We ran r²SCAN on r²SCAN+rVV10 geometries on a Si atom (in ClHSi; bonded to H and Cl, and to O and Ir of the surface) of reacted SiH2Cl2 (split into ClHSi (on Ir and O), OH (with O from the slab, with no bond to the surface) and Cl (on Ir)) on Ir(111), with a quarter layer of O in fcc hollows (2×2) (coverage 0.98 per nm²) (remark: other products may be lower) and found that its ground-state q_Bader(Si) is 2.56 e, its net Bader charge of the core-ionized silicon atom, core-hole charge included is 1.73 e and its Bader electrons gained by the adsorbate upon core-hole creation (overestimates the charge transfer) is 1.34.

We ran DFT-r2SCAN on a H–Hf defect pair (H_i–Hf_Zr) in monoclinic zirconia (charge +1, C1 symmetry, atom: the defect's H, with 1 O and 1 Hf as neighbours) and found that its single-atom spring constant k_max along the stiffest direction with all other atoms clamped is 43.1 eV/Å², its on-site IFC (intermediate axis, other atoms fixed) is 3.02 eV/Å², its lowest eigenvalue of the single-atom Hessian (all other atoms frozen) is 1.96 eV/Å² and its ΔZPE (H − D, harmonic approximation) is 89 meV.

When [Co(NH3)(OH)(H2O)4]²⁺ in aqueous solution (octahedral, S = 0) is calculated with B3LYP-D4/C-PCM with 12 explicit outer waters, the average Co–NH3 bond length is 1.920 Å, the mean Co–OH bond distance is 1.884 Å, the average cobalt–water bond length is 1.957 Å, the count of donated hydrogen bonds to outer-sphere water is 10 and the number of H-bonds accepted from outer-shell waters is 3.

When an H atom (neighbours Ga at 1.63 Å (which has 3 O), Zn at 1.97 Å (3 O); nearest O at 2.72 and 2.87 Å) at an O vacancy holding one H (charge +1; as H on metal; the missing O was bonded to 1 Ga and 3 Zn; nearest metals Ga at 1.8 Å, Zn at 1.9 Å, Zn at 2.9 Å, Zn at 3.1 Å and Ga at 3.3 Å) in amorphous InGaZnO4 (cooled at 3 K/ps) is calculated with DFT-r2SCAN (remark: such values missed their lab check, which had only other elements; a learned potential made the glass; includes a lasting rearrangement of the glass), the C_Q(²H) is 0.064 MHz and the quadrupolar asymmetry parameter η_Q is 0.19.

When Lu,Ta-codoped polar orthorhombic HfO2 (Pca2₁) with 3.12% Lu and 3.12% Ta on the cation sites (stress-free, one Hf30LuTaO64 SQS, monodomain, 1 = long axis, 3 = polarization direction with fluorite as the nonpolar reference) is calculated with r²SCAN+rVV10 (remark: not checked against measurements), the d33 is -2.1 pm/V, the d31 is -2.7 pm/V, the d32 is -1.8 pm/V, the d15 is -2.4 pm/V, the d24 is 6.6 pm/V and the thin-film piezoelectric coefficient d33,f along c, substrate-clamped is -3.47 pm/V.

We ran scalar-relativistic CCSD(T) on an isolated pair of neutral Li and Br atoms (lowest electronic state found, classical scattering by the repulsive part of the potential, by centre-of-mass energy) (remark: not checked against measurements; less sure, as one determinant describes the pair poorly) and found that its cross section for momentum transfer at an energy of 3000 eV is 0.138 Å².

When an O atom (bonded to 1 In and 2 Ga; 3.18 Å from the defect) at an O vacancy (charge +2; the missing O was bonded to 4 Ga; nearest metals Ga at 2.1 Å, Ga at 2.1 Å, Ga at 2.1 Å, Ga at 2.2 Å and Ga at 3.3 Å) in a-In-Ga-O (cation ratio In:Ga = 1:2) is calculated with HSE06 on r²SCAN geometries (remark: such values missed their lab check; a learned potential made the glass), the nuclear quadrupole coupling constant C_Q of ¹⁷O is 5.91 MHz.

We ran r²SCAN+rVV10 on N2H4 adsorbed on amorphous Al2O3 with 7.2 OH per nm² (coverage 0.90 per nm², intact) (remark: one small patch, and a learned potential made the glass; the surface is metastable, as it has a lower form) and found that its shortest N-Al bond length between adsorbate and surface is 2.07 Å, its smallest H-acceptor separation among adsorbate-donated N-H···O hydrogen bonds is 2.05 Å, its largest N-N bond length change, adsorbed minus free molecule is 0.010 Å and its largest Δr(N–H) upon adsorption is 0.007 Å.

When Ta(HF)(NH)F3* dissociation into Ta(NH)F3* + HF* on the nitrogen-terminated (10-11) surface of ε-TaN is calculated with optB88-vdW//rev-vdW-DF2 (remark: the same calculation in rev-vdW-DF2 missed its lab check; a reactant or product has no intact minimum), the activation energy from the adsorbed reactant is 0.73 eV.

We ran transition-state theory with Eckart tunneling on PBE0-D3(BJ)//ωB97X-D3(BJ) on the gas-phase reaction Ru(chd)(CO)2 + Si(OH)(CH3)(OSiH3)2 → RuH(OSi(CH3)(OSiH3)2)(chd)(CO)2 (second reactant: a molecular model of a silanol beside a methyl; surface modeled: a low-k organosilicate; chd: 1,3-cyclohexadiene) (remark: not checked against measurements; part of the path wasn't followed, so the barrier may be higher) and found that its log₁₀[k_∞(100 °C)/(cm³ molec⁻¹ s⁻¹)] is -26.9, its log₁₀[k_∞(200 °C)/(cm³ molec⁻¹ s⁻¹)] is -25.0, its log₁₀[k_∞(300 °C)/(cm³ molec⁻¹ s⁻¹)] is -23.7 and its log₁₀[k_∞(400 °C)/(cm³ molec⁻¹ s⁻¹)] is -22.7.

We ran PBE0-D3(BJ)/SMD//B3LYP-D4 with no outer waters and a literature proton hydration energy on the aqueous equilibrium C4H6O5 ⇌ C4H5O5⁻ + H⁺ (ligand, in any protonation state: L-malate) (remark: the same calculation in ωB97M-V/SMD missed its lab check; the method's mean absolute error on like measurements is 3.8 log units) and found that its dissociation constant (pKa, 25 °C) is 1.7.

When the reaction Si-C + NH3 → Si-NH2 + H-C of one molecule with one Si-C bond in hydrogenated amorphous silicon carbon nitride (SiCN:H) with 21 at.% H (model composition Si46N32C26H28) (at a representative 1.91 Å Si–C bond, with the attacked Si coordinated by 2 N and 2 C, and the leaving C by 4 Si at 98°, 118° and 137° to that bond) is calculated with r²SCAN+rVV10 (remark: not checked against measurements; the glass is a bond-switching model; this glass's gap and easiest reactions may be those of defects), the pre-reaction complex (PRC) formation energy from the free gas molecule and the empty glass host is -0.53 eV.

We ran DFT-r2SCAN on substitutional Rh (RhSi) in silicon-I (μ_tot(q = 0) = 1 μB, μ_tot(q = -1) = 0 μB) (remark: such barriers missed their lab check, and real ones can be far lower) and found that its classical electron capture barrier at charge 0 from the configuration coordinate diagram is 0.02 eV, its Marcus barrier for electron capture in charge state 0 is 0.02 eV and its activation barrier for capture of a hole at charge -1, Marcus model is 0.55 eV.

When an extra Cd atom in hydrogenated amorphous silicon carbonitride (SiCN:H) with 39% H (charge 0, mean over cells' lowest sites) is calculated with DD-PBE0 on r²SCAN geometries (remark: not checked against measurements; the glass is a bond-switching model), the solution energy with a gas-phase Cd atom as reference is 0.10 eV.

We ran harmonic transition-state theory on optB88-vdW//rev-vdW-DF2 on the reaction Ti(CH3CH(CH3)O)2(NH)* → Ti(CH3CH(CH3)O)(NH)* + CH3CH(CH3)O* on N/Ti-terminated TiN(100) (remark: the same calculation in rev-vdW-DF2 missed its lab check on barriers) and found that its log10 of the forward rate coefficient in s⁻¹ at 200 °C is -5.0, its log10 of the forward rate coefficient in s⁻¹ at 300 °C is -1.9, its log10 of the forward rate coefficient in s⁻¹ at 400 °C is 0.2 and its log10(k_rev/s⁻¹) at 300 °C, per site at unit coverages is 7.6.

We ran transition-state theory on HSE06//r²SCAN+rVV10 with r²SCAN+rVV10's prefactor on a Rh monomer on bare AlN(10-10) (remark: the same calculation in r2SCAN+rVV10 missed its lab check on barriers) and found that its hopping rate per path in the easiest direction at 25 °C is 6e+07 s⁻¹, its hopping rate per path in the easiest direction at 100 °C is 5e+08 s⁻¹, its hopping rate per path in the easiest direction at 250 °C is 5.5e+09 s⁻¹ and its hopping rate per path in the easiest direction at 400 °C is 2.1e+10 s⁻¹.